Calculated properties

compound & space group & system & functional & result & expt. \\
\hline
BI$_3$ & #176 & external pressure of 2 GPa & HSE06+BSE & binding energy of the first direct exciton 1.171 eV & - \\
TeO$_2$ & #43 & [100]–[010] shear strain: +4.5% & HSE06+BSE & binding energy of the first direct exciton 0.691 eV; excitation energy of the lowest-lying bright excitonic state 4.457 eV; 589 nm refractive index with excitonic contributions included 2.304 & unstrained TeO2 (P41212): refractive index 2.35 \\
RbCa2Cl5 & Immm & at 6 GPa & HSE06+BSE & binding energy of the first direct exciton 0.828 eV; 589 nm refractive index with excitonic contributions included 1.890 & - \\
LiO & P-6m2 & - & HSE06+BSE & binding energy of the first direct exciton 2.582 eV & - \\
RbBrF$_2$ & #194 & - & HSE06+BSE & binding energy of the first direct exciton 3.674 eV; excitation energy of the lowest-lying bright excitonic state 3.269 eV & - \\
YSI & #59 & - & HSE06+BSE & binding energy of the first direct exciton 0.549 eV; 589 nm refractive index with excitonic contributions included 2.438 & - \\
MgCN$_2$ & #166 & uniaxial strain ∥ [11$\bar{2}$0]: -3% & HSE06+BSE & binding energy of the first direct exciton 1.614 eV; 589 nm refractive index with excitonic contributions included 1.930 & - \\
3R β-CuCNS & R3m & - & HSE06+BSE & binding energy of the first direct exciton 0.321 eV; excitation energy of the lowest-lying bright excitonic state 3.543 eV; 589 nm refractive index with excitonic contributions included 2.410 & - \\